Calculated properties

At the r2SCAN+rVV10 on rev-vdW-DF2 geometries level, an ordered monolayer of the sulfonic acid C10H5F17O3S (R-SO3H → RSO3* + H*, R = 1H,1H,2H,2H-perfluorodecyl, H* on a surface anion) on bare Cu2O(111) (1.61 molecules per nm², 1 per cell) (remark: this kind of calculation missed its lab check; such changes were mostly too negative; a non-stoichiometric surface may be more stable; includes a rearrangement of the surface) shows a Φ_coated − Φ_uncoated (step in E_vac at zero band bending) of 0.19 eV.
According to ωB97M-V//ωB97X-D3(BJ), the gas-phase dissociation SnMe3I⁺ → SnMe2I + CH3⁺ (remark: not checked against measurements) has a dissociation energy at 0 K of 4.07 eV.
According to B2GP-PLYP-D3(BJ)//ωB97X-D3(BJ), the gas-phase dissociative electron attachment e⁻ + MoCpH → MoCp⁻ + H (remark: not checked against measurements; a ground state's spin is unsure) has a thermodynamic threshold (T = 0 K) of 2.23 eV.
At the ωB97M-V//ωB97X-D3(BJ) level, gaseous Sn(OMe) (name: methoxotin) (remark: not checked against measurements) shows a vertical IP of 6.73 eV, an adiabatic IP of 6.41 eV, a VEA of 0.74 eV, an EA (adiabatic) of 0.89 eV and a vertical photodetachment energy of the anion of 0.98 eV.
At the rev-vdW-DF2 level, the CH₂CH₂CH₂CH₂CH₂CH₂ ring adsorbed on Mo(111) shows an adsorption-induced change in zero-point energy of -0.04 eV, a net Bader charge of the adsorbate of -0.10 e, a Δφ on adsorption at 1.2 nm² per adsorbate of -0.54 eV and a harmonic ν_max of the adsorbate of 2970 cm-1.
According to r2SCAN+rVV10, the reaction Si-O + NH3 → Si-NH2 + H-O of one molecule with one Si-O bond in amorphous SiO2 with one OH group to six Si (modelled as Si36O75H6) (at one 1.63 Å bond picked for a low transition state, with the attacked Si bonded to 4 O, and the leaving O to 2 Si at an angle of 138° to the bond, at the transition state) (remark: the glass is a bond-switching model) has a distance of the departing oxygen atom from the attacked silicon atom of 2.47 angstrom, an internuclear distance r between the attacked silicon and the nitrogen of the attacking molecule of 1.81 angstrom, a distance between the attacking molecule's nitrogen and the transferring hydrogen of 1.13 angstrom and an O(leaving)–H(transferred) distance of 1.40 angstrom.
According to ωB97M-V//ωB97X-D3(BJ), the gas-phase dissociation W(CO)4(CNMe)⁻ → W(CO)4⁻ + CNMe (CNMe: methyl isocyanide) (remark: not checked against measurements) has a dissociation energy at 0 K of 1.79 eV.
At the B2GP-PLYP-D3(BJ)//ωB97X-D3(BJ) level, the loss of NH₂ from IrF₃(NH₂) to give IrF₃ in the gas phase (remark: not checked against measurements) shows a D_0 of 3.14 eV.
At the r2SCAN-D4//ωB97X-D3(BJ) level, the gas-phase dissociative ionization e⁻ + GaH2(OEt) → GaH(OEt)⁺ + H + 2 e⁻ (remark: not checked against measurements) shows a thermodynamic threshold (T = 0 K) of 10.24 eV.
At the DFT-r2SCAN level, a free-standing 0.68 nm thick (11-20) film of Ru (P63/mmc) (5 atomic layers, 300 K, current along [1-100]) (remark: not checked against measurements; magnetic here, unlike the bulk, perhaps spuriously; functionals differ widely on its moments) shows a G_ball/W of 6.07 G₀/nm, a conductance per unit cross-section in the ballistic limit of 0.694 ×10¹⁵ S/m², a per-area ballistic conductance ratio (G/A)/(G/A)_bulk of 0.494, a bulk-normalized conductivity (CRTA, same τ as bulk) of 0.184 and a G↑/(G↑ + G↓) in the ballistic limit (↑ = majority spin) of 58 %.
According to LAK ΔSCF on r2SCAN geometries, an In atom (neighbours O at 2.01, 2.14, 2.19 and 2.25 Å; H at 1.83 Å; nearest metal In at 3.22 Å; 1.83 Å from the defect) at an O vacancy holding one H (charge +1; as H on metal; the missing O was bonded to 3 In and 1 Zn; nearest metals In at 2.0 Å, Zn at 2.5 Å, In at 2.6 Å, In at 2.8 Å and In at 3.0 Å) in amorphous oxide of In and Zn in the atomic ratio 5:1 (remark: not checked against measurements; a learned potential made the glass; without the cell's charged background, about 0.2 eV higher per unit of positive charge) has an In 3d chemical shift in binding energy, referenced to the average of all In sites in the defect-free film of 0.41 eV.
According to HSE06 ΔSCF on r2SCAN geometries, substitutional vanadium on the silicon site in beta-Si₃N₄ (charge +1, atom: N with 2 Si at 1.77 Å and 1 V at 1.80 Å, 1.8 Å from the defect) (remark: such values missed their lab check) has a nitrogen 1s core-electron binding energy minus its value at the same site in the defect-free lattice of 0.80 eV and a ΔEB(N 1s) relative to the perfect-crystal N site average of 0.90 eV.
According to scalar-relativistic r2SCAN, the hydrogen–iridium neutral-atom pair in isolation (spin-polarized (unrestricted), lowest state found) has a ⟨S²⟩ value at R = 1.3 Å of 2.00.
According to PBE0-D3(BJ)//ωB97X-D3(BJ), the gas-phase dissociation GeMeF2 → GeMeF + F (remark: not checked against measurements) has a D_0 of 3.85 eV.
At the RPBE at r2SCAN's lattice level, substitutional arsenic adjacent to a carbon self-interstitial (As(C)–Cᵢ) in C (Fd-3m) (charge 0, Cs symmetry, local vibrational mode: the 3rd highest of 4 found about its light atoms) (remark: the defect's name may not fit its relaxed structure; the defect has a further local mode, which wasn't calculated) shows an ω_harm of 1457 cm-1.
At the transition-state theory on ωB97M-V//r2SCAN+rVV10 level, the reaction O-H* + AlMe2Cl → O-AlMeCl* + CH4 (first ligand exchange) on hydroxylated monoclinic HfO₂(001) with 7.6×10¹⁴ cm⁻² bridging OH groups (periodic surface cell, 1.06 nm²) (remark: r2SCAN+rVV10 missed its lab check on barriers) shows a log10 k (s⁻¹) for barrier crossing from the adsorbed state, 100 °C of 6.6, a log10 k (s⁻¹) for barrier crossing from the adsorbed state, 200 °C of 7.9, a log10 k (s⁻¹) for barrier crossing from the adsorbed state, 300 °C of 8.8 and a log10 k (s⁻¹) for barrier crossing from the adsorbed state, 400 °C of 9.4.
At the B2GP-PLYP-D3(BJ)//ωB97X-D3(BJ) level, the gas-phase dissociation SnMe2(NH2)2 → SnMe(NH2)2 + CH3 (remark: not checked against measurements) shows a D_0 of 2.77 eV.
According to r2SCAN on PBEsol geometries, random vacancies on the Ti sublattice of TiN (Fm-3m) (defect-to-lattice-site ratio 2.9:100, corresponding to 6% of the titanium positions) has an estimated relative weight of Ti states in the Fermi-level PDOS of 89 % and an estimated relative weight of N states in the Fermi-level PDOS of 11 %.
At the r2SCAN + Boltzmann transport with a constant mean free path level, Ti₂CdC MAX phase (r2SCAN lattice parameters and atomic positions) (remark: this method missed its lab check; a component's sign depends on the scattering that is assumed; so anisotropic that a polycrystal's value can lie far from the mean) shows an ordinary Hall coefficient R0 at 295 K in a weak field parallel to a (negative for electron-like carriers) of 6.10 ×10⁻¹⁰ m³/C, an ordinary Hall coefficient R0 in the low-field limit (T = 295 K, H ∥ c, negative for electrons) of 0.852 ×10⁻¹⁰ m³/C and an ordinary RH at 295 K (low-field limit, directional average, negative if electron-like) of 4.35 ×10⁻¹⁰ m³/C.
At the r2SCAN+rVV10//rev-vdW-DF2 level, Sn₂F₄(s) → Sn₂F₄(g) (molecules joined by long bonds, space group C2/c, 4 formula units per primitive cell) (remark: the same calculation in rev-vdW-DF2 missed its lab check on differences between like compounds) shows an energy of sublimation in the static-lattice approximation of 196.0 kJ mol⁻¹ and an enthalpy change on sublimation at 298 K of 192.7 kJ mol⁻¹.
At the RPBE//rev-vdW-DF2 level, adsorbed SiBr₂I₂ on silicon-terminated MoSi₂(10-11) (hexagonal polymorph) (remark: the same calculation in rev-vdW-DF2 missed its lab check) shows a chemisorption or physisorption energy (negative if bound) of 0.31 eV and a formation energy referenced to gas-phase HBr, SiH₄, HI and H₂ of -2.16 eV.
At the PBEsol + transition-state theory with r2SCAN vibrations level, the Ti vacancy at the C54-TiSi₂(111) surface with Si termination (ideal cut, with a the shortest axis and c the longest) (remark: the same calculation in r2SCAN missed its lab check on pure metals' adatoms; a lower path may exist; another, rearranged cut of this plane is lower) shows a log10 of the in-plane defect diffusivity perpendicular to [-110] in cm²/s at 300 °C of -27.6, a lg(δD) for surface mass transport, δD in cm³/s, T = 100 °C, across [-110], stoichiometric crystal of -63.5, a lg(δD) for surface mass transport, δD in cm³/s, T = 300 °C, across [-110], stoichiometric crystal of -44.3 and a lg(δD) for surface mass transport, δD in cm³/s, T = 400 °C, across [-110], stoichiometric crystal of -39.0.
According to DFT-r2SCAN, an O atom (bonded to 1 In, 1 Ga and 1 Zn; to 2 In, 1 Ga and 1 Zn without the defect; 3.32 Å from the defect) at interstitial H (charge -1; as a hydroxyl; nearest metals Zn at 2.4 Å, Ga at 2.5 Å, Ga at 2.5 Å, In at 2.7 Å and Zn at 3.2 Å) in am-InGaZnO₄ (remark: not checked against measurements; a learned potential made the glass; metals trap two of the electrons, and in HSE06 such forms are almost never as stable as charge +1; includes a lasting rearrangement of the glass; without the cell's charged background, about 0.2 eV higher per unit of positive charge; with the core hole its sign may differ) has an initial-state O 1s core-level shift (CLS) from the mean O binding energy in the defect-free film of -0.66 eV and an initial-state contribution to the O 1s binding energy shift, referenced to the same atom with no defect present of -0.69 eV.
According to a collision-limit estimate on ωB97M(2)//PBE0-D3(BJ) with Lindemann falloff, the gas-phase reaction AlBr2I → AlBr2 + I (remark: not checked against measurements) has a lg(k_upper / s⁻¹) at 300 °C, 100 Pa of N₂ of -16.6.
At the PBE0-D3(BJ)//ωB97X-D3(BJ) level, gaseous SiH3F (name: fluorosilane) (remark: not checked against measurements) shows an adiabatic IE to a weakly bound cationic complex of fragments of 11.00 eV.
According to HSE06-D3(BJ)//r2SCAN+rVV10, the reaction Si-H* + SiMe3(NC4H8) → Si-SiMe3* + pyrrolidine (ligand exchange on a hydrogen-ended surface) on Si(100)-(2×1)-H with singly H-terminated dimer atoms (periodic surface cell, 1.18 nm²) (remark: not checked against measurements) has an energy of adsorption before reaction, with negative values for bound states of -0.65 eV, an energy change on going from the separated reactants to the separated products of -0.09 eV, a reaction energy ΔE, separated reactants → adsorbed products (before desorption) of -0.51 eV and a ΔE_des of the gaseous product of 0.43 eV.
According to a collision-limit estimate on ωB97M-V//PBE0-D3(BJ), the gas-phase reaction CuCp(PEt3) → CuCp + PEt3 (remark: not checked against measurements; unsure, as CCSD(T) disagrees) has an upper-bound log10 k(p→∞) at 200 °C, with k in s⁻¹ of -6.0, an upper-bound log10 k(p→∞) at 300 °C, with k in s⁻¹ of -1.8 and an upper-bound log10 k(p→∞) at 400 °C, with k in s⁻¹ of 1.2.
At the ωB97M-V/SMD//B3LYP-D4 level, the third intermediate in the aqueous cleavage of the Sb-O bond of Sb(OH)2-OSb(OH)2 (a cluster model of the native oxide of a III-V compound of Sb) by acid hydrolysis with H3O⁺ (3 further explicit waters, etchant at 1 mol/L, associative path; at this point: adduct) shows a Wiberg bond order between the central Sb and the leaving O of 0.17, an IAO-derived charge of the antimony center of 1.63 e and an IAO charge on the leaving O of -0.87 e.
According to DFT-r2SCAN, Al₂O₃ (R-3c) (corundum crystal structure, triaxial tension with σ1 = σ2 = σ3) (remark: past the first instability in r2SCAN) has an interatomic distance of the most elongated Al-O neighbor pair at 10% average linear strain of 2.046 angstrom, an interatomic distance of the most elongated Al-O neighbor pair at 11% average linear strain of 2.095 angstrom, an interatomic distance of the most elongated Al-O neighbor pair at 12% average linear strain of 2.141 angstrom, an interatomic distance of the most elongated Al-O neighbor pair at 13% average linear strain of 2.191 angstrom and an interatomic distance of the most elongated Al-O neighbor pair at 14% average linear strain of 2.254 angstrom.
According to PBEsol (partly with r2SCAN force constants) + T-matrix and Boltzmann transport, P on B's site in cubic BAs (F-43m) (charge +1, 1 unpaired electron, no free-carrier scattering) (remark: the same calculation in r2SCAN missed its lab check on dopants that give free carriers; leaves out scattering by the defect's spin or reorientation; rough, as its electronic state depends on the k-points) has a κL at room temperature with 1 × 10¹⁷ defects/cm³ of 1230 W m⁻¹ K⁻¹, a phonon heat conductivity for 1 × 10¹⁸ defects per cubic centimetre at room temperature of 1070 W m⁻¹ K⁻¹, a κ_lat(300 K) at a defect concentration of 1×10¹⁹ cm⁻³ of 517 W m⁻¹ K⁻¹ and a κph (T = 300 K, N_def = 1 × 10²⁰ cm⁻³) of 137 W m⁻¹ K⁻¹.
At the B2GP-PLYP-D3(BJ)//ωB97X-D3(BJ) level, the gas-phase electron-impact dissociative ionization CrOF₃ + e⁻ → O⁺ + CrF₃ + 2e⁻ (remark: not checked against measurements; spin-contaminated) shows a thermodynamic threshold (T = 0 K) of 16.66 eV.
According to r2SCAN+rVV10, ZrO₂ (polar orthorhombic Pca2₁) doped with Mg on 3.12% of the cation sublattice and charge-balanced by vacancies on 1.56% of O sites (in-plane lattice fixed to the polar phase's (111) plane at +3% biaxial strain, most stable orientation of this phase, one Zr₃₁MgO₆₃ special quasirandom structure) (remark: not checked against measurements; the best-oriented polar phase is strongly distorted) has a short lattice constant of the pseudocubic cell of 5.125 angstrom, a length of the middle pseudocubic axis of 5.131 angstrom and a maximum pseudocubic lattice parameter of 5.326 angstrom.